{"compound": "KAsTe2", "space_group": "C2/c", "method": "HSE06", "calculated minimum direct band gap [eV]": 1.80}
{"compound": "rhombohedral Li4Ti5V6S24", "space_group": "R-3", "method": "r2SCAN", "ΔEf [eV/atom]": -1.26}
{"compound": "trigonal Ba3Fe3O8", "space_group": "P-3m1", "method": "r2SCAN", "average volume per atom [Å³/atom]": 14.9}
{"compound": "Li2V5F12", "space_group": "R-3", "method": "PBE", "average volume per atom [Å³/atom]": 11.9}
{"compound": "Co2PO4", "space_group": "I-42d", "method": "a search for the first decomposition (r²SCAN), in part estimated by learned potentials", "first-stage gravimetric O2 release capacity [%]": 3.8}
{"compound": "monoclinic Li2AlRhS4", "space_group": "C2/c", "method": "r2SCAN", "bulk modulus [GPa]": 70, "elastic shear modulus [GPa]": 43, "elastic modulus (E) [GPa]": 107}
{"compound": "tetragonal LiLuMo2O8", "space_group": "I-4", "method": "the Bethe-Salpeter equation (on r²SCAN's bands)", "Eb^BSE (lowest singlet exciton) [eV]": 1.135, "energy offset ΔE of the lowest optically bright exciton from the lowest singlet state [meV]": 345, "total oscillator strength per unit volume of the lowest-energy bright exciton [per nm³]": 0.15, "polarization-maximized oscillator strength of the lowest bright excitonic transition [per nm³]": 0.4, "singlet–triplet energy gap ΔEST [meV]": 168.5}
{"compound": "monoclinic CsUO3Cl", "space_group": "P21/m", "method": "r2SCAN", "elastic shear modulus [GPa]": 14, "elastic modulus (E) [GPa]": 36}